HfSnO4 [Pmc21]
functional: HSE06
calculated electronic band gap: 4.37 eV